DFT results

SrMgBiI (R-3m, no. 166), freestanding sheet, 1L by r2SCAN+D3(BJ) => cleaving energy 0.17 J m⁻²
Nb2MoCrN4 (C2/m), neutral Cr-on-Nb antisite, 32-atom cell by BEEF-vdW => electronic DOS in a window of about ±0.4 eV centered on the Fermi energy 0.312 states/eV per atom, spin polarization near EF 1.12 %, net spin magnetic moment per cell 0.165 μB, maximum atom-resolved spin moment 2.385 μB
delafossite ScCuO2 (11-20) (R-3m, no. 166), 8.0 Å thick film by r2SCAN+D3(BJ)-ATM => ionisation energy 4.14 eV
Zr2Co2Au (P4/mbm, no. 127) by EAM (force field) (remark: doubtful: it relaxed to a cell whose proportions differ from the given one's by over 8%; without LO-TO splitting) => highest optical phonon frequency at Γ 276 cm-1
LaPd2Al3 (P6/mmm, no. 191) by WC => electronic DOS in a window of about ±0.4 eV centered on the Fermi energy 0.493 states/eV per atom
germanium dioxide (GeO2) (Pnma, no. 62) by revTPSS (remark: doubtful: it includes the strain energy of another functional's geometry) => ΔEf -1.50 eV atom⁻¹; vs lab value: GeO2 (phase not stated): formation enthalpy = -536.8 kJ/mol (298 K)
CrAl2, (001)-oriented film, roughly 12 angstroms thick by HSE06 => net magnetic moment μ 1.13 Bohr magnetons per atom
Ba2SrPd9 (C2/m), neutral Ba vacancy, 36-atom cell by r2SCAN (remark: doubtful: the average over energy may be far from the value at the Fermi level itself, and can even change the other way) => electronic DOS in a window of about ±0.4 eV centered on the Fermi energy 0.715 states/eV per atom